{"formula": "the product complex of the gas-phase protolysis ReF6 + CH3CH(CH3)OH → Re(CH3CH(CH3)O)F5 + HF", "case": "doublet", "xc": "PBE0-D3(BJ)//ωB97X-D3(BJ)", "remark": "not checked against measurements; strong spin-orbit coupling is left out", "enthalpy at 298 K relative to the separated reactants [kJ/mol]": -87.4}